Simulation summary

When the O-Si pair (O$_{\mathrm{i}}$–Si$_{\mathrm{N}}$) in β-Si$_{3}$N$_{4}$ (space group P6$_{3}$/m) (charge -3, on the N site with 3 Si at 1.73 to 1.74 Å, atom: O with 3 Si at 1.77 to 1.85 Å and 1 N at 2.23 Å, part of the defect) is calculated with DFT (r2SCAN), the ground-state q$_{Bader}$(O) is -1.67 e.